r²SCAN gives Ce₂CoRu₃ in R3̄m a density of states at the Fermi energy of 1.07 per eV per atom.
r2SCAN+rVV10 predicts that Pt₂RhSe₆ in C2/m has a density of states at the Fermi energy of 0.20 per eV per atom.
r²SCAN gives YPd9In2 in P4/mmm a density of states at the Fermi energy of 0.66 per eV per atom.
r2SCAN+rVV10 gives AsEu₄Se₃ in I4/mmm a density of states at the Fermi energy of 1.16 per eV per atom.
r²SCAN predicts that Sr2Mg12Ga7 in P-3 has a density of states at the Fermi energy of 0.49 per eV per atom.
r²SCAN gives Hf3Pd7 in C2/m a density of states at the Fermi energy of 0.49 per eV per atom.
r²SCAN gives NbSnZr₂ in P4/mmm a density of states at the Fermi energy of 0.73 per eV per atom.
r²SCAN gives MgPd3Pt6 in P21/m a density of states at the Fermi energy of 1.18 per eV per atom.